First-principles data

SiGe (I-4m2), neutral Ge vacancy (next to 2 Ge and 2 Si), under -0.8% of biaxial strain in the (001) plane, 30-atom cell, Ge-rich
functional: PET-OMat-S (machine-learned potential)
energy of formation: 2.5 eV

GeTiO3 (R-3), sheet, 2 layers
functional: rev-vdW-DF2
remark: doubtful
calculated bandgap: 1.4 eV

NbV<sub>3</sub>O<sub>10</sub> (Amm2, orthorhombic)
functional: DFT-HSE06
calculated bandgap: 2.9 eV

BiSbSe<sub>2</sub>Te (R3m, rhombohedral), nanosheet, 1 layer thick
functional: r2SCAN+rVV10
remark: doubtful: it includes the strain energy of another functional's geometry
formation enthalpy: -0.2 eV/atom

LiSbTe<sub>2</sub> (P-42<sub>1</sub>m, tetragonal), (100) surface plane, 3.7-Å-thick slab
functional: DFT-r2SCAN
electron work function: 5.0 eV

La2Si2O7 (P21/m), Cl substituting for O (site 4 of 5), 1 in 28
functional: r2SCAN+D3(BJ)
remark: doubtful: it includes the strain energy of another functional's geometry
substitution energy E<sub>sub</sub>: 5.7 eV

TaMoS<sub>2</sub>Se<sub>2</sub> (P3m1, trigonal), Sb<sub>S</sub> (next to 3 Ta), 1 of 8 replaced
functional: r2SCAN+rVV10
density of electronic states g(E) within roughly 0.4 eV on either side of the Fermi level: 0.333 states/eV per atom

CoFe<sub>5</sub> (Cmmm, orthorhombic)
functional: DFT-r2SCAN
total magnetic moment per atom: 2.5 μ_B/atom

RbKSn2O3 (R-3m)
functional: DFT-PBEsol
remark: doubtful
mean clamped-ion dielectric constant: 5.422
zero-frequency electronic refractive index (directional average): 2.329

corundum-type gallium oxide, (0001) surface plane, 4.5-Å-thick slab
functional: PBE+D3
remark: doubtful: it includes the strain energy of another functional's geometry
surface energy per unit area: 1.4 J m⁻²

MoWO<sub>6</sub> (P4cc, tetragonal), P<sub>O</sub> (next to 1 W), 1 of 24 replaced
functional: DFT-PBEsol
remark: doubtful: the moment doesn't fit the electron count, so bands are partly filled on this k-mesh
calculated occupied-unoccupied gap: 0.000 eV

Ga2TeSe (P3m1)
functional: PET-OMat-S+D3(BJ) (machine-learned potential)
lowest zone-center optical phonon frequency (negative if imaginary): 19.96 cm^-1

lithium nitride hydride (I4<sub>1</sub>/a, tetragonal), (110) surface plane, 5.1-Å-thick slab
functional: RPBE
VBM depth below vacuum: 3.0 eV

Al<sub>2</sub>Ni<sub>3</sub>Be (Cmmm, orthorhombic), neutral Al<sub>Ni</sub> (12-fold site), 24-site supercell
functional: LAK
density of electronic states g(E) within roughly 0.4 eV on either side of the Fermi level: 0.393 states/eV per atom

α-chromium, neutral V<sub>Cr</sub>, 32-site supercell
functional: DFT-r2SCAN
density of electronic states g(E) within roughly 0.4 eV on either side of the Fermi level: 0.691 states/eV per atom

Al<sub>5</sub>In (C2/m, monoclinic), (010) surface plane, 9.1-Å-thick slab
functional: MACE-MPA-0 (machine-learned potential)
surface energy per unit area: 0.9 J m⁻²

HfTiO4 (I41/a)
functional: DFT-HSE06
remark: doubtful: it includes the strain energy of another functional's geometry
mixing enthalpy with respect to P42/nmc HfO<sub>2</sub> and P42/nmc TiO<sub>2</sub>: -68.71 meV per atom

NiCoGeSi (P2<sub>1</sub>/m, monoclinic)
functional: DFT-PBEsol
V/N: 12 Å3/atom

Cu<sub>2</sub>MgO<sub>3</sub> (Pmmn, orthorhombic), (010) surface plane, 9.5-Å-thick slab
functional: revPBE+D3(BJ)
total magnetic moment per atom: 0.1 μ_B/atom

O1-nickel dioxide (P-3m1, trigonal)
functional: PBE+D2
V/N: 10 Å3/atom

In<sub>3</sub>Te<sub>4</sub> (R-3m, rhombohedral), nanosheet, 1 layer thick
functional: DFT (LDA)
electron work function: 5.1 eV

iron trigallide (P4<sub>2</sub>/mnm, tetragonal), (001) surface plane, 6.5-Å-thick slab
functional: DFT-PBEsol
calculated bandgap: 0.0 eV

gallium phosphide
functional: DFT-PBE
static ε<sub>r</sub>: 13
expt.: static permittivity = 11.1 (zincblende, 300 K)

tetragonal tungsten disilicide (I4/mmm, tetragonal), (110) surface plane, 11.4-Å-thick slab
functional: DFT (LDA)
electron work function: 4.6 eV
expt.: WSi2 (I4/mmm): work function = 4.7 eV (approximate mid-value of reported values)